Formula	Case	Method	Remark	Film energy relative to the polar orthorhombic phase (Pca2_1) film [meV per formula unit]
polar Pca2₁ phase of HfO₂ with 12.5 cat.% Sc and compensating vacancies on 3.12% of O sites	lattice-matched to the polar phase's (001) plane under +2% biaxial strain, own minimum-energy orientation, cation disorder from a single Hf₂₈Sc₄O₆₂ SQS	r2SCAN+rVV10	not checked against measurements	-12.3
t-phase Hf₀.₅Zr₀.₅O₂ (space group P42/nmc) with 12.5 cation% Ce	lattice-matched to the polar phase's (001) plane under -2% biaxial strain, own minimum-energy orientation, cation disorder from a single Hf₁₄Zr₁₄Ce₄O₆₄ SQS	LDA	the same calculation in r2SCAN+rVV10 missed its lab check	-6.6
Pbcn-phase HfO₂ with Sn substituting 6.25% of the cations	lattice-matched to the polar phase's (001) plane under -2% biaxial strain, own minimum-energy orientation, cation disorder from a single Hf₃₀Sn₂O₆₄ SQS	r²SCAN	not checked against measurements	-37.4
vacancy-compensated Sr-doped Hf₀.₅Zr₀.₅O₂ in the antipolar Pbca structure, 3.12% Sr on cation sites, 1.56% V_O on O sites	lattice-matched to the polar phase's (111) plane under -3% biaxial strain, own minimum-energy orientation, cation disorder from a single Zr₁₆Hf₁₅SrO₆₃ SQS	LDA	not checked against measurements	-27.9
Sc-doped, O-deficient tetragonal HfO₂ (P42/nmc) with Sc on 6.25% of cation sites and compensating vacancies on 1.56% of O sites	lattice-matched to the polar phase's (111) plane under -1% biaxial strain, own minimum-energy orientation, cation disorder from a single Hf₃₀Sc₂O₆₃ SQS	PBEsol	the same calculation in r2SCAN+rVV10 missed its lab check; the tetragonal cell is distorted, and is tetragonal only on average	37.1
tetragonal (P42/nmc) HfO2 with Be on 3.12% of the cation sites and compensating vacancies on 1.56% of the O sites	clamped to the polar phase's (001) plane at 0% biaxial strain, in its own lowest orientation, one quasi-random Hf31BeO63 cell	LDA	the same calculation in r2SCAN+rVV10 missed its lab check; the tetragonal cell is distorted, and is tetragonal only on average	25.4
vacancy-compensated La-doped Hf₀.₅Zr₀.₅O₂ in the antipolar Pbca structure, 12.5% La on cation sites, 3.12% V_O on O sites	lattice-matched to the polar phase's (111) plane under 0% biaxial strain, own minimum-energy orientation, cation disorder from a single Hf₁₄Zr₁₄La₄O₆₂ SQS	PBEsol	not checked against measurements	0.6
vacancy-compensated Zn-doped ZrO₂ in the antipolar Pbca structure, 3.12% Zn on cation sites, 1.56% V_O on O sites	lattice-matched to the polar phase's (111) plane under 0% biaxial strain, own minimum-energy orientation, cation disorder from a single Zr₃₁ZnO₆₃ SQS	r²SCAN	not checked against measurements	-3.5
polar Pca2₁ phase of HfO₂ with 12.5 cat.% Y and compensating vacancies on 3.12% of O sites	lattice-matched to the polar phase's (111) plane under 0% biaxial strain, own minimum-energy orientation, cation disorder from a single Hf₂₈Y₄O₆₂ SQS	r²SCAN	not checked against measurements	0.0
polar Pca2₁ phase of ZrO₂ with 6.25 cat.% Ga and compensating vacancies on 1.56% of O sites	lattice-matched to the polar phase's (111) plane under 0% biaxial strain, own minimum-energy orientation, cation disorder from a single Zr₃₀Ga₂O₆₃ SQS	r2SCAN+rVV10	not checked against measurements	0.0
vacancy-compensated Be-doped Hf₀.₅Zr₀.₅O₂ in the antipolar Pbca structure, 3.12% Be on cation sites, 1.56% V_O on O sites	lattice-matched to the polar phase's (001) plane under +2% biaxial strain, own minimum-energy orientation, cation disorder from a single Zr₁₆Hf₁₅BeO₆₃ SQS	r2SCAN+rVV10	not checked against measurements	-21.7
polar Pca2₁ phase of ZrO₂ with 6.25 cat.% Nd and compensating vacancies on 1.56% of O sites	lattice-matched to the polar phase's (111) plane under +2% biaxial strain, own minimum-energy orientation, cation disorder from a single Zr₃₀Nd₂O₆₃ SQS	LDA	not checked against measurements	0.0
tetragonal P42/nmc HfO₂	on a (101) polar-phase template at +3% epitaxial strain, each phase in its own minimum-energy orientation	PBEsol	the same calculation in r2SCAN+rVV10 missed its lab check; the tetragonal cell is distorted, and is tetragonal only on average	21.2
polar Pca2₁ phase of HfO₂ with 6.25 cat.% Nd and compensating vacancies on 1.56% of O sites	lattice-matched to the polar phase's (111) plane under 0% biaxial strain, own minimum-energy orientation, cation disorder from a single Hf₃₀Nd₂O₆₃ SQS	LDA	not checked against measurements	0.0
vacancy-compensated Mg-doped ZrO₂ in the antipolar Pbca structure, 6.25% Mg on cation sites, 3.12% V_O on O sites	lattice-matched to the polar phase's (001) plane under +2% biaxial strain, own minimum-energy orientation, cation disorder from a single Zr₃₀Mg₂O₆₂ SQS	r²SCAN	not checked against measurements	-11.1
Al-doped, O-deficient tetragonal ZrO₂ (P42/nmc) with Al on 12.5% of cation sites and compensating vacancies on 3.12% of O sites	lattice-matched to the polar phase's (001) plane under -2% biaxial strain, own minimum-energy orientation, cation disorder from a single Zr₂₈Al₄O₆₂ SQS	PBEsol	the same calculation in r2SCAN+rVV10 missed its lab check; the polar phase is strongly distorted; the tetragonal cell is distorted, and is tetragonal only on average	-32.2
tetragonal (P42/nmc) Hf0.5Zr0.5O2 with Y on 6.25% of the cation sites and Ta on 6.25% of the cation sites	clamped to the polar phase's (001) plane at 0% biaxial strain, in its own lowest orientation, one quasi-random Hf14Zr14Y2Ta2O64 cell	LDA	the same calculation in r2SCAN+rVV10 missed its lab check	36.0
Hf₀.₅Zr₀.₅O₂ with the antipolar Pbca structure	lattice-matched to the polar phase's (101) plane under 0% biaxial strain, own minimum-energy orientation, cation disorder from a single Hf₁₆Zr₁₆O₆₄ SQS	LDA	not checked against measurements	-14.8
Ca-doped, O-deficient tetragonal ZrO₂ (P42/nmc) with Ca on 6.25% of cation sites and compensating vacancies on 3.12% of O sites	lattice-matched to the polar phase's (001) plane under 0% biaxial strain, own minimum-energy orientation, cation disorder from a single Zr₃₀Ca₂O₆₂ SQS	HSE06 on r2SCAN+rVV10 geometries	the same calculation in r2SCAN+rVV10 missed its lab check; the polar phase is strongly distorted; the tetragonal cell is distorted, and is tetragonal only on average	-4.6
antipolar orthorhombic (Pbca) Hf0.5Zr0.5O2 with Sr on 6.25% of the cation sites and compensating vacancies on 3.12% of the O sites	clamped to the polar phase's (001) plane at +2% biaxial strain, in its own lowest orientation, one quasi-random Hf15Zr15Sr2O62 cell	r2SCAN+rVV10	not checked against measurements	-38.6
t-phase ZrO₂ (space group P42/nmc) with 6.25 cation% Sn	lattice-matched to the polar phase's (111) plane under 0% biaxial strain, own minimum-energy orientation, cation disorder from a single Zr₃₀Sn₂O₆₄ SQS	HSE06 on r2SCAN+rVV10 geometries	the same calculation in r2SCAN+rVV10 missed its lab check	28.8
gadolinium-doped HfO₂, monoclinic P21/c polymorph, 6.25% cation-site substitution, 1.56% of O sites vacant as compensation	lattice-matched to the polar phase's (001) plane under -2% biaxial strain, own minimum-energy orientation, cation disorder from a single Hf₃₀Gd₂O₆₃ SQS	r²SCAN	not checked against measurements	-29.8
Y-doped, O-deficient tetragonal HfO₂ (P42/nmc) with Y on 6.25% of cation sites and compensating vacancies on 1.56% of O sites	lattice-matched to the polar phase's (001) plane under +1% biaxial strain, own minimum-energy orientation, cation disorder from a single Hf₃₀Y₂O₆₃ SQS	HSE06 on r2SCAN+rVV10 geometries	the same calculation in r2SCAN+rVV10 missed its lab check; the tetragonal cell is distorted, and is tetragonal only on average	26.8
ZrO₂, polar orthorhombic phase (Pca21)	on a (101) polar-phase template at +2% epitaxial strain, each phase in its own minimum-energy orientation	r2SCAN+rVV10	not checked against measurements	0.0